Computed values

DFT-r2SCAN gives Ta3W12MoN24 [Cm, No. 8] a bulk modulus of 276 GPa. DFT-r2SCAN predicts that LiNi3O4 [Pm-3m, No. 221] has a bulk modulus of 207 GPa. r²SCAN+rVV10 gives ordered CaTe0.5Se0.5 [Fd-3m, No. 227] a bulk modulus of 47 GPa. r²SCAN+U predicts that CuCo2O4H [P321, No. 150] has a bulk modulus of 188 GPa. r²SCAN+rVV10 gives sulfuryl azide fluoride (N3SO2F) [Cc, No. 9] a bulk modulus of 13 GPa. r²SCAN+rVV10 gives gallium antimonate (GaSbO4) [P21212, No. 18] a bulk modulus of 216 GPa. DFT-r2SCAN gives G-phase Sc6Ni16Si7 a bulk modulus of 176 GPa. r²SCAN+rVV10 gives Ga14Se19 [C2, No. 5] a bulk modulus of 32 GPa. DFT-r2SCAN gives YSc4N5 [R-3m] a bulk modulus of 201 GPa. r²SCAN+rVV10 gives ordered Mg0.5Zn0.5BeTe2 [Pc, No. 7] a bulk modulus of 52 GPa. DFT-r2SCAN predicts that BaC6 [P63/mmc] has a bulk modulus of 147 GPa. DFT-r2SCAN gives LaPrNi8Ru2 [C222, No. 21] a bulk modulus of 148 GPa. r²SCAN+rVV10 gives KAlTeSe [C2/c, No. 15] a bulk modulus of 24 GPa. r²SCAN+rVV10 gives Ti2MoTe2S4 [P21/m] a bulk modulus of 40 GPa. DFT-r2SCAN predicts that BaAg(SO4)2 [C2/m, No. 12] has a bulk modulus of 44 GPa. DFT-r2SCAN predicts that Sr2Ga2O5 [P21/c, No. 14] has a bulk modulus of 54 GPa. r²SCAN+rVV10 gives α-stannous telluride a bulk modulus of 37 GPa. Measurements on SnTe (cubic, Fm-3m) find a bulk modulus of 44.7 GPa (single crystal, 150 K, from single-crystal elastic constants). DFT-r2SCAN predicts that ScAl7O12 [R3c, No. 161] has a bulk modulus of 242 GPa. DFT-r2SCAN gives NiGa [P6/mmm, No. 191] a bulk modulus of 147 GPa. DFT-r2SCAN gives Er8Os5Cu3 [Pm-3m] a bulk modulus of 122 GPa. r²SCAN+U+rVV10 predicts that cobalt(II) aluminate (CoAl2O4) [Pnma, No. 62] has a bulk modulus of 171 GPa. DFT-r2SCAN predicts that NiZn2 [P-3m1, No. 164] has a bulk modulus of 145 GPa. DFT-r2SCAN predicts that BaMgGa [P4/nmm, No. 129] has a bulk modulus of 27 GPa. r²SCAN+U predicts that Mg6Cr2RhV9O24 [P-1, No. 2] has a bulk modulus of 180 GPa. DFT-r2SCAN predicts that Y3NiAl3Si2 [P-62m, No. 189] has a bulk modulus of 98 GPa. DFT-r2SCAN predicts that Ni13Pd4PtIn6N4 [Pmm2] has a bulk modulus of 186 GPa. DFT-r2SCAN predicts that half-Heusler HfRuSb has a bulk modulus of 154 GPa. r²SCAN+rVV10 gives Mg2SnSe4 [Cmmm] a bulk modulus of 50 GPa. r²SCAN+rVV10 predicts that La12CoNi9Ir2Al12 [P31m] has a bulk modulus of 84 GPa. r²SCAN+rVV10 gives Cs2Mg25H52 [P1] a bulk modulus of 37 GPa. DFT-r2SCAN predicts that ordered BaSrTa1.5Nb0.5O7 [Cm, No. 8] has a bulk modulus of 129 GPa. r²SCAN+rVV10 gives CsAsO3 [Pbcm, No. 57] a bulk modulus of 31 GPa.